Formula; Space group; Case; Method; Remark; Result
corundum (alumina); -; N on the O site complexed with an O vacancy, charge +1, atom: Al with 4 O at 1.78 to 2.00 Å and 1 N at 1.87 Å, 1.9 Å from the defect; HSE06 ΔSCF on r2SCAN geometries; such values missed their lab check, which had only other elements; Al 2p binding energy shift with respect to the pristine bulk -0.14 eV
wurtzite AlN; P63mc; Al on N's site, charge -2, atom: Al with 5 Al at 2.22 to 2.76 Å, part of the defect; PBEsol ΔSCF on r2SCAN geometries; such values missed their lab check, which had only other elements; Al 2p binding energy shift with respect to the pristine bulk -5.93 eV
HfZrO4; Pc; Al on Zr's site next to interstitial H, polar orthorhombic phase, Hf and Zr in alternate (001) planes, charge 0, atom: Al with 6 O at 1.88 to 2.02 Å, part of the defect; PBEsol ΔSCF on r2SCAN geometries; such values missed their lab check, which had only other elements; ΔEB(Al 2p) relative to Al_Hf (q = -1) 0.01 eV
Al₂O₃/GaAs(001) stack (Ga-terminated substrate); -; "Al atom (bonded to 6 O at 1.78 to 2.25 Å; 4.3 Å into the amorphous Al2O3 from the interface) in a stack"; HSE06 ΔSCF; "atoms' shifts narrowly missed their lab check; one small model of the interface; the frozen core made Al's shifts 12% off in test molecules"; Al 2p chemical shift from the average binding energy in the bulk-like region of the amorphous Al₂O₃ -0.21 eV
amorphous InGaZnO₄ with an amorphous Al₂O₃ overlayer; -; "Al atom (bonded to 5 O at 1.74 to 1.98 Å; 2.2 Å from the defect's centre; 2.9 Å into the amorphous Al2O3 from the interface) at an O vacancy (charge +2; 5.1 Å into the amorphous Al2O3 from the interface) in a stack"; HSE06 ΔSCF; "atoms' shifts narrowly missed their lab check; one small model of the interface; includes a wider rearrangement of the stack; the frozen core made Al's shifts 12% off in test molecules"; Al 2p CLS vs. the same atom with the defect absent 1.02 eV
amorphous Si₃N₄ with an amorphous Al₂O₃ overlayer; -; "Al atom (bonded to 5 O at 1.80 to 1.91 Å; 5.3 Å into the amorphous Al2O3 from the interface) in a stack"; PBEsol ΔSCF on HSE06 geometries; "atoms' shifts narrowly missed their lab check; one small model of the interface; the frozen core made Al's shifts 12% off in test molecules"; "Al 2p chemical shift from the average binding energy in the bulk-like region of the amorphous Al₂O₃ -0.13 eV; Al 2p binding-energy shift in the initial-state approximation, referenced to the mean line inside the amorphous Al₂O₃ layer -0.10 eV; core-hole screening contribution to the Al 2p shift with respect to the average line in the interior of the amorphous Al₂O₃ -0.03 eV"
Al2O3 on 4H-SiC(0001); -; "Al atom (bonded to 5 O at 1.75 to 1.94 Å; 1.6 Å into the amorphous Al2O3 from the interface at the C face (000-1) of 4H-SiC) in a stack"; r2SCAN ΔSCF on HSE06 geometries; "atoms' shifts narrowly missed their lab check; one small model of the interface; the frozen core made Al's shifts 12% off in test molecules"; Al 2p chemical shift from the average binding energy in the bulk-like region of the amorphous Al₂O₃ -0.37 eV
Al₂O₃/Al₀.₂₅Ga₀.₇₅N(0001); -; "Al atom (bonded to 5 O at 1.83 to 1.97 Å; 1.7 Å into the amorphous Al2O3 from the interface at the Ga face (0001) of Al0.25Ga0.75N) in a stack"; r2SCAN ΔSCF on HSE06 geometries; "atoms' shifts narrowly missed their lab check; one small model of the interface; the glass has partly ordered; the frozen core made Al's shifts 12% off in test molecules; includes this model's interface dipole"; Al 2p chemical shift from the average binding energy in the bulk-like region of the Al₀.₂₅Ga₀.₇₅N 1.56 eV